Computed values

Q: What does r²SCAN+rVV10//rev-vdW-DF2 give for MoOCl$_4$* → MoCl$_4$* + O* on Mo(110) already carrying 5.3 × 10¹⁴ NH/cm² (1.12 nm² cell) (remark: the same calculation in rev-vdW-DF2 missed its lab check on clean surfaces' barriers; the layer rearranges into a higher form than its reference, and a lower one may exist)?
A: The apparent activation barrier, referenced to the gas-phase reactant is -6.27 eV and the coverage-induced shift of the transition-state energy from its clean-surface value, both relative to the gas phase is 0.34 eV.